First-principles data

| formula | space group | theory | net magnetic moment μ [μB/atom] |
|---|---|---|---|
| cubic Fe2TaSi | Fm-3m | GGA-PBE | 0.00 |